Simulation summary

rhombohedral K$_2$AlBZrO$_6$ (R3m)
functional: RPBE
average volume per atom: 15.4 A^3/atom

zinc metagermanate ilmenite, under uniaxial strain of -2% in the [1$\bar{1}$00] direction
functional: PET-OMat-S (machine-learned potential)
average volume per atom: 10.3 A^3/atom